First-principles data

## Sc6Mg2B8F (P-3m1, No. 164)
r2SCAN results
formation energy: -0.94 eV per atom

## Bi3Zr2Te4 (P-3)
r2SCAN+rVV10 results
formation energy: -0.65 eV per atom